Calculated properties

r2SCAN+rVV10 with HSE06 band edges run on orthorhombic Ba5Sb4 [Cmce], Sb vacancy defect (Vac_{Sb}), crystallographic site 8f, atomic coordinates (0, 0.11, 0.61) (remark: further charges may be stable) finished: unpaired-electron count n_unp at a net charge of +1 = 0.00, unpaired-electron count n_unp at a net charge of 0 = 1